Calculated properties

Mg3Au in P-3c1 by r²SCAN → shear modulus 35 GPa, Young's modulus 88 GPa